DFT results

PtTeCl2 (P21/m), Bi substituting for Pt, 1 in 8 by optB86b-vdW → total spin moment per cell 0.999 Bohr magnetons, largest on-site spin moment 0.320 Bohr magnetons